Calculated properties

Within r2SCAN+rVV10, cubic ordered CsHg0.5Zn0.5Cl3 [Fm-3m] is found to have a density of 4.60 g/cm³, a signed distance to the hull of all other phases (positive above) of 26 meV/atom and a cohesive energy of 2.85 eV/atom.